Computed values

* C6H2PO2F5 in P21, self-trapped hole: r2SCAN+rVV10 polaron stabilization energy 0.43 eV, level position above the VBM 0.99 eV, lattice distortion energy 0.56 eV, activation energy for hopping 0.43 eV
* β-zinc diphosphide in P2_1/c, self-trapped hole: DFT (r2SCAN) (remark: no self-trapped carrier was found) polaron stabilization energy 0.00 eV
* Sn2ZnMgAs4 in I-4, self-trapped hole: r2SCAN+rVV10 (remark: no self-trapped carrier was found) polaron stabilization energy 0.00 eV
* pyrite-type MgSe2, self-trapped electron: DFT (r2SCAN) polaron stabilization energy 0.68 eV, level depth from the CBM (E_CBM − E) 1.53 eV, lattice distortion energy 0.85 eV, activation energy for hopping 0.41 eV
* Pt3CaO6 in Cmmm, self-trapped hole: DFT (r2SCAN) (remark: no self-trapped carrier was found) polaron stabilization energy 0.00 eV
* Mg3Cs4H10 in Cmce, self-trapped hole: DFT (r2SCAN) polaron stabilization energy 0.39 eV, level position above the VBM 2.25 eV, lattice distortion energy 1.86 eV
* Mg2Ca2GeSi in P4mm, self-trapped electron: DFT (r2SCAN) (remark: no self-trapped carrier was found) polaron stabilization energy 0.00 eV
* alpha-germanium monoselenide in Pnma, self-trapped hole: r2SCAN+rVV10 (remark: no self-trapped carrier was found) polaron stabilization energy 0.00 eV
* potassium hexabromoselenate in P4/mnc, self-trapped hole: r2SCAN+rVV10 polaron stabilization energy 0.42 eV, level position above the VBM 1.68 eV, lattice distortion energy 1.26 eV
* UBa2Na2O2S4 in P-1, self-trapped electron: DFT (r2SCAN) polaron stabilization energy 0.49 eV, level depth from the CBM (E_CBM − E) 0.98 eV, lattice distortion energy 0.49 eV
* BiSiSe3 in R-3, self-trapped hole: r2SCAN+rVV10 (remark: no self-trapped carrier was found) polaron stabilization energy 0.00 eV
* HfOS in P213, self-trapped hole: DFT (r2SCAN) (remark: no self-trapped carrier was found) polaron stabilization energy 0.00 eV
* CaAl2O7B2 in R-3c, self-trapped electron: DFT (r2SCAN) polaron stabilization energy 0.39 eV, level depth from the CBM (E_CBM − E) 2.95 eV, lattice distortion energy 2.56 eV, activation energy for hopping 0.39 eV
* cassiterite (stannic oxide), self-trapped hole: DFT (r2SCAN) polaron stabilization energy 0.19 eV, level position above the VBM 1.11 eV, lattice distortion energy 0.92 eV, activation energy for hopping 0.13 eV
* half-Heusler yttrium platinum antimonide, self-trapped hole: DFT (r2SCAN) (remark: no self-trapped carrier was found) polaron stabilization energy 0.00 eV
* CuLaS2 in P2_1/c, self-trapped electron: DFT (r2SCAN) (remark: no self-trapped carrier was found) polaron stabilization energy 0.00 eV